Calculated properties

Compound  Symmetry  Case  Functional  Remark  Result  measured
tetragonal K2CdGeS4  I-4, No. 82  -  HSE06  -  theoretical Eg 3.4 eV  -
tetragonal MgTl2SiSe4  I-42m, No. 121  -  HSE06  -  formation energy -0.7 eV per atom  -
monoclinic In3SeS  P2/m, No. 10  -  SevenNet-0 (machine-learned potential)  -  lowest zone-centre optic mode frequency (negative when imaginary) 15.36 1/cm  -
tetragonal Li2MgZnAs2  P-4m2, No. 115  1 + 1 superlattice  r2SCAN  -  direction-averaged hole mass mh (harmonic mean) 0.243 mₑ  -
CrRh3  Pm-3m  -  PBEsol  -  near-Fermi-level density of states (DOS, window half-width ≈ 0.2 eV) 0.912 states/eV per atom; average vF 4.753 10⁵ m/s; degree of spin polarisation around EF 39.76 %; maximum local spin moment 1.662 μ_B  -
rock-salt BaO  Fm-3m  -  HSE06  -  theoretical Eg 3.3 eV  band gap 3.98 eV (NaCl structure, 2 K, direct, at X)
tetragonal ScFeGa5  P4/mmm, No. 123  -  r2SCAN  without LO-TO splitting  top zone-centre optical mode 296 1/cm  -
hexagonal Ni2GaSi  P63/mmc, No. 194  -  SCAN  -  near-Fermi-level density of states (DOS, window half-width ≈ 0.2 eV) 0.295 states/eV per atom  -